Calculated properties

compound  space group  system  functional  remark  result
cubic yttrium oxide  Ia3̄, no. 206  (Ca_Y + Si_Y) complex, lowest formation energy configuration for each q  HSE06  the supercell may bias an open shell's anisotropy; its two charges lie on unlike sites or axes; not checked against measurements  defect level E(+1/0) − Ev, hydrostatic strain with ΔV/V₀ = -1.5% 1.033 eV; defect level E(+1/0) − Ev, hydrostatic strain with ΔV/V₀ = +1.5% 1.080 eV; (+1/0) transition level above the valence band maximum under -2% biaxial (001) in-plane strain, for the lowest-energy orientation 1.004 eV; (+1/0) transition level above the valence band maximum under +2% biaxial (001) in-plane strain, for the lowest-energy orientation 0.997 eV; Fermi level above EV at which the stable charge state changes between +1 and 0, for the lowest-energy defect orientation at -1% strain under uniaxial stress along [110] 1.061 eV; Fermi level above EV at which the stable charge state changes between +1 and 0, for the lowest-energy defect orientation at +1% strain under uniaxial stress along [110] 1.040 eV
fcc Ag, Σ3 (111)[11̄0] symmetric tilt GB  -  pulled along its normal at 0 K with the lateral lattice held, 12-site bicrystal 2.9 Å across at its narrowest with boundaries 14 Å apart  r2SCAN  not checked against measurements; too small to tell from the scatter between runs  Δσ_ITS relative to the perfect crystal pulled along the same direction in its primitive cell 0.6 %
Si₂Cl₆ over fluorinated rutile SnO₂(110) bearing F at 4.7 nm⁻² in terminal and 4.7 nm⁻² in bridging sites  -  non-dissociative adsorption, θ = 0.78 nm⁻²  RPBE-D3//r²SCAN+rVV10  not checked against measurements; depends on the slab's thickness; at best metastable, as a reacted form is lower in r2SCAN+rVV10  energy of adsorption, negative when adsorption is favorable -0.42 eV
rhombohedral bismuth selenide  -  Clᵢ center  r²SCAN+rVV10 with HSE06 band edges  a lower state may be missing; the guest may have taken a host atom's site; this method missed its lab check  lower end of the stable charge-state range -1 e
amorphous Ga-Zn oxide (Ga:Zn = 1:1)  -  O atom (bonded to 1 Ga and 2 Zn; 3.72 Å from the defect) at an O vacancy (charge +2; the missing O was bonded to 2 Ga and 1 Zn; nearest metals Zn at 2.1 Å, Ga at 2.1 Å, Ga at 2.5 Å, Ga at 3.1 Å and Ga at 3.7 Å)  r2SCAN  not checked against measurements; a learned potential made the glass; includes a lasting rearrangement of the glass; without the cell's charged background, about 0.2 eV higher per unit of positive charge; with the core hole its sign may differ  O 1s XPS binding energy shift (initial-state approximation) referenced to the mean of all O sites in the defect-free film -0.15 eV; initial-state O 1s core-level binding energy shift relative to the same atom in the defect-free structure 0.03 eV
amorphous HfO2 with 6.7 OH per nm², then modified (OH replaced by Cl: 3.3 per nm²)  -  recoil ejection of HfCl2 from the surface, kick along the outward normal to the group HfCl2 as a whole with ligands that it shared with its neighbours, which has 5 Hf-O and 2 Cl-Hf bonds to the surface and whose Hf lies 3.39 Å below the highest atom, 1.19 nm² cell at 0 K, one trajectory after a recoil of 19.18 eV, the departing fragment being the kicked atoms with any ligands that hung on them, less any that have broken away  r²SCAN molecular dynamics  may be off, as the trajectory didn't conserve energy well; a learned potential made the glass  peak force opposing the fragment's departure 8.75 eV/Å; rise of the departing fragment at the peak restoring force 0.66 Å
substitutional Mg on an Ga site near the amorphous Al₂O₃/amorphous InGaZnO₄ interface  -  5-coordinated site (all O) in amorphous InGaZnO₄, 0.2 Å away from interface 2  HISS  one site in one model; shallow levels aren't counted  preferred charge state for a Fermi level at the valence band top of amorphous InGaZnO₄ 1 e; q at EF = E_CBM of amorphous InGaZnO₄ -1 e
Ga₃AlP₄  P4̄3m, no. 215  Co_Ga center, atomically ordered alloy  r2SCAN  this charge state isn't settled  nearest-neighbour distance dNN of Co (neighbour: P), charge 0 2.24 Å; magnitude of the Co displacement from its lattice site for defect charge 0 0.00 Å
the gas-phase dissociative ionization e⁻ + Pt(CO)3(NH3) → Pt(CO)2(NH3) + CO⁺ + 2 e⁻  -  -  CCSD(T)//ωB97X-D3(BJ)  not checked against measurements  thermochemical reaction threshold ΔE(0 K) 14.60 eV
reaction Ta(NH2)Cp(CO)3* → TaCp(CO)3* + NH2* on N-terminated ε-TaN(10-11)  -  -  harmonic transition-state theory on rev-vdW-DF2  this method missed its lab check on barriers  lg(k_fwd/s⁻¹) at 200 °C 12.7; lg(k_fwd/s⁻¹) at 300 °C 12.7; lg(k_fwd/s⁻¹) at 400 °C 12.7; log₁₀(k_−1/s⁻¹), reverse step, per site with θ = 1 for each reacting adsorbate, T = 300 °C -3.5
indium gallium oxide (amorphous, 1 In per 2 Ga)  -  O atom (bonded to 1 In and 2 Ga; 3.17 Å from the defect) at interstitial H (charge -1; as a hydroxyl; nearest metals Ga at 2.5 Å, Ga at 2.6 Å, In at 2.6 Å, Ga at 2.8 Å and In at 2.8 Å)  r2SCAN  such values missed their lab check; a learned potential made the glass; metals trap two of the electrons, and in HSE06 such forms are almost never as stable as charge +1; includes a lasting rearrangement of the glass  NQCC C_Q for ¹⁷O 5.49 MHz; electric-field-gradient (EFG) asymmetry η 0.52
indium gallium oxide (amorphous, 2 In per 1 Ga)  -  Ga atom (with a share of the trapped electrons; neighbours O at 1.90, 2.00 and 2.06 Å; H at 1.79 Å; nearest metal In at 2.75 Å; 1.5 Å from the defect) at an O vacancy holding one H (charge -1; as H on metal; the missing O was bonded to 2 In and 1 Ga; nearest metals Ga at 1.5 Å, In at 2.0 Å, In at 2.6 Å, In at 3.2 Å and Ga at 3.2 Å)  r²SCAN ΔSCF  not checked against measurements; a learned potential made the glass; it may ionize in a larger cell; metals trap two of the electrons, and in HSE06 such forms are almost never as stable as charge +1; without the cell's charged background, about 0.2 eV higher per unit of positive charge  Ga 2p core-level shift (CLS) from the mean Ga binding energy in the pristine film -0.66 eV
reaction Rh(MeCp)(chd)(g) + 33/4 CH3OH(g) → Rh(s) + 33/4 CO(g) + 12 CH4(g)  -  chd: 1,3-cyclohexadiene  ωB97M(2) with measured sublimation enthalpies  the same calculation in ωB97M-V missed its lab check  ΔrH(298 K) -3.54 eV
the reactant complex of the gas-phase ligand exchange CuI + AlH(CH3)2 → CuH + Al(CH3)2I  -  singlet  r²SCAN-D4//ωB97X-D3(BJ)  not checked against measurements  H_rel (298 K, separated reactants as zero) -152.5 kJ/mol
amorphous GeSe₂ network  -  reaction Se-Se + H2S → Se-SH + H-Se of one molecule with one Se-Se bond, minimum encountered when sampling such bonds  PBE0-D3(BJ) on r²SCAN+rVV10 geometries  barely checked against measurements; a learned potential made the glass; probably about 0.2 eV too low, to judge by coupled cluster on molecules; a higher saddle may lie on the way  transition state energy ETS (referenced to the free gas and pristine glass) 0.73 eV
the reaction Al(N(CH3)2)2I* → Al(N(CH3)2)I* + N(CH3)2* on Al-terminated D023-ZrAl3(110)  -  -  optB88-vdW//rev-vdW-DF2  the same calculation in rev-vdW-DF2 missed its lab check  activation energy from the adsorbed reactant 0.67 eV; transition-state level on the energy profile, with the gas-phase reactant as zero -2.44 eV
amorphous Ga-Zn oxide (Ga:Zn = 5:1)  -  O atom (bonded to 3 Ga; 2.80 Å from the defect) at an O vacancy holding one H (charge -1; as H on metal; the missing O was bonded to 3 Ga; nearest metals Ga at 1.8 Å, Ga at 1.8 Å, Ga at 2.5 Å, Ga at 3.4 Å and Ga at 3.7 Å)  r2SCAN  not checked against measurements; a learned potential made the glass; metals trap two of the electrons; without the cell's charged background, about 0.2 eV higher per unit of positive charge; with the core hole its sign may differ  O 1s XPS binding energy shift (initial-state approximation) referenced to the mean of all O sites in the defect-free film -0.13 eV; initial-state O 1s core-level binding energy shift relative to the same atom in the defect-free structure -0.11 eV
Mo at the Rh(111)/TaN(0001) coincidence interface with N-terminated WC-type TaN  -  areal solute density 1/1.00 nm⁻², commensurate 16:13 surface cells, θ = 13.9°, ε(TaN) = 1.5%, 1.5%  r2SCAN  this method missed its lab check; an idealized interface, with no sites tried inside the TaN; the host has moments that may be an artifact; the fracture surfaces are metastable  Rice-Wang embrittlement energy per solute atom, signed negative for embrittlers and positive for cohesion enhancers, solute ending up on the Rh fracture surface 0.03 eV; ΔW_sep per unit area, solute staying with the Rh slab on separation 0.00 J m⁻²
V_O defect in the interface region of a-La₂O₃ on a-HfO₂  -  4-coordinated site (all Hf) in amorphous HfO₂, 2.2 Å away from interface 2  HSE06  one site in one model; a metastable level; the glass itself may hold the carrier; this method missed its lab check  (0/-1) charge transition level above the VBM of amorphous La₂O₃ 4.08 eV; trap depth below the conduction band of amorphous La₂O₃, 0/-1 transition 0.64 eV; (0/-1) charge transition level above the VBM of amorphous HfO₂ 4.83 eV; trap depth below the conduction band of amorphous HfO₂, 0/-1 transition 0.73 eV; (-1/-2) charge transition level above the VBM of amorphous La₂O₃ 4.08 eV; trap depth below the conduction band of amorphous La₂O₃, -1/-2 transition 0.65 eV
Cu  Fm-3m  Mn-O pair (Mn on Cu's site and interstitial O), 108-site supercell, 1.90 Å apart, sharing 4 host neighbours, O beside 5 Cu  r2SCAN  -  atomic magnetic moment of manganese 3.84 Bohr magnetons; atomic magnetic moment of oxygen 0.05 Bohr magnetons
4H-SiC  P63mc  C on Si's site next to Ga on Si's site, 4H polytype, charge -1, Cs symmetry  r2SCAN  -  interatomic distance d_C–C from the defect C, averaged over 3 adjacent C atoms 1.666 Å; total spin magnetic moment 0 Bohr magnetons
a (001) superlattice of perovskite SrTiO3 and CaTiO3  -  1 and 3 cation planes in turn, stress-free, space group Pmc21, pseudocubic axes a ≤ b  r²SCAN+rVV10  not checked against measurements  lattice constant a 3.839 Å; lattice constant b 3.839 Å; lattice parameter c 3.826 Å; volume per formula unit 56.37 Å3; avg. ∠M–X–M (X = anion linking MX₆ octahedra) 157.6 deg; largest departure of a unit-cell angle from 90° 0.5 deg
freestanding (1̄11)-oriented monoclinic ZrO₂ (P21/c) thin film with a thickness of 6 cation layers  -  bare film, 1 Zr replaced by Sn per 44 Å², dopants in the first cation layer  PBEsol on r²SCAN+rVV10 geometries  the same calculation in r2SCAN+rVV10 missed its lab check  segregation energy from the film's middle (negative if favorable) -0.347 eV per Sn
NH₂-covered α-cristobalite SiO₂(101) (coverage 4.9 nm⁻²)  -  reaction N-H* + MgCp2 → N-Mg(C5H5)* + CpH (first ligand exchange), 1.63 nm² surface cell  transition-state theory on HSE06-D3(BJ)//r²SCAN+rVV10 with a ωB97M-V cluster correction  r2SCAN+rVV10 missed its lab check on barriers; the surface is metastable, as it has a lower form  log_10 k(100 °C) for barrier crossing by the adsorbed reactant (k in s⁻¹) 0.6; log_10 k(200 °C) for barrier crossing by the adsorbed reactant (k in s⁻¹) 3.2; log_10 k(300 °C) for barrier crossing by the adsorbed reactant (k in s⁻¹) 4.9; log_10 k(400 °C) for barrier crossing by the adsorbed reactant (k in s⁻¹) 6.1
bare hexagonal La2O3(0001)  -  etch step Br2(g) → Br and Br, at the surface (Br2 breaking its Br-Br bond), 1.20 nm² cell  HSE06-D3(BJ)//r²SCAN+rVV10  not checked against measurements; a lower path may exist; no saddle was found  E(TS) − E(adsorbed reactants) 0.00 eV
corundum (alumina)  -  (Ga_Al + Mg_Al) complex, charge 0, spin 1/2, about C1 symmetry, nucleus: Al with 6 O at 1.83 to 2.01 Å, 1.84 Å from the atom with the most spin  DD-PBE0 on HSE06 geometries  -  e²qQ/h of ²⁷Al 2.82 MHz; site spin magnetisation (Voronoi-cell integration) -0.008 electrons
Si₂H₆ adsorbed on Ru(0001) precovered with hexafluoroacetylacetonate at 1.3 per nm²  -  1.59 nm² cell, hfac: hexafluoroacetylacetonate  r²SCAN+rVV10//rev-vdW-DF2  the same calculation in rev-vdW-DF2 missed its lab check on clean surfaces; an adsorbed state may be short-lived; only a state on top of the layer, and a chemisorbed one may have been missed; it may split as it lands  Ead (negative = bound) -0.36 eV
indium zinc oxide (amorphous, 1 In per 2 Zn)  -  O atom (bonded to 2 In and 2 Zn at 1.99 to 2.34 Å), quenched structure 7, no defects  HSE06 on r²SCAN geometries  such values missed their lab check; a learned potential made the glass  NQCC C_Q for ¹⁷O 3.76 MHz
the reaction Ti(N(CH3)2)2Cl2* + H* → Ti(N(CH3)2)Cl2* + HN(CH3)2* on Si/Ti-terminated Ti5Si3(0001)  -  -  r²SCAN+rVV10//rev-vdW-DF2  the same calculation in rev-vdW-DF2 missed its lab check; run without spin, with rev-vdW-DF2's change with spin added; the program warned about an electronic state; the barrier may be far too high, as the path may not begin at the reactant's lowest pose  activation energy relative to the separately adsorbed reactants 2.25 eV
gas-phase addition MoO2(acac)2 + BCl3 → MoO(BCl2O)(acac)2Cl  -  acac: acetylacetonate  ωB97X-D3(BJ)  -  Hirshfeld charge on Mo in the product 0.95 e; Hirshfeld charge on B in the product 0.19 e
tin-doped ZrO₂, antipolar orthorhombic phase (Pbca), dopant concentration 6.25% of cation sites  -  epitaxially strained to the (111) plane of the polar phase at 0% biaxial strain, in its own lowest-energy orientation, single Zr₃₀Sn₂O₆₄ SQS  LDA  not checked against measurements  energy relative to the polar o-phase (Pca2_1) film -11.9 meV per formula unit
Al₂O₃ on GaAs(001) (As-term.)  -  As atom (bonded to 2 Ga at 2.43 to 2.48 Å and 1 Al at 2.65 Å; 0.0 Å from the defect's centre; 0.5 Å into the GaAs from the interface) at an As dangling bond (backed by two Ga) (charge -1; 0.5 Å into the GaAs from the interface) in a stack  PBEsol ΔSCF on HSE06 geometries  atoms' shifts narrowly missed their lab check; one small model of the interface  As 3d core-level shift (CLS) from the mean binding energy inside the GaAs in the absence of the defect -0.83 eV; arsenic 3d chemical shift excluding final-state screening, referred to the average photoemission line inside the GaAs without the defect -0.78 eV; As 3d CLS, final-state term (zero at the mean line inside defect-free GaAs) -0.05 eV